DFT results

[PBE] Ag2 Au1 Sc1 (Fm-3m): density = 10.25 g/cm³, mean distance to the nearest neighbour = 2.887 Å, lattice constant a = 6.668 Å, mean distance from the Ag site to its 8 nearest neighbours = 2.887 Å
[PBE] phenacite-type Ge3N4: density = 5.104 g/cm³, mean distance to the nearest neighbour = 1.854 Å, lattice constant a = 8.130 Å, lattice constant c = 3.114 Å, mean distance from the Ge site to its 4 nearest neighbours = 1.857 Å [measured: a = 8.032, c = 3.078 Å (β); Ge3N4 (rhombohedral, R-3): density = 5.25 g/cm³ (pycnometry)]
[r²SCAN] Pt1 Ti3 (Pm-3n): density = 8.864 g/cm³, mean distance to the nearest neighbour = 2.587 Å, lattice constant a = 5.025 Å, mean distance from the Pt site to its 12 nearest neighbours = 2.809 Å [measured: a = 5.024 Å (A15)]
[rev-vdW-DF2] C3 Ge1 Pb4 (P3m1): density = 8.860 g/cm³, mean distance to the nearest neighbour = 2.374 Å, lattice constant a = 3.887 Å, lattice constant c = 13.43 Å, mean distance from the Pb site to its first shell of neighbours = 2.348 Å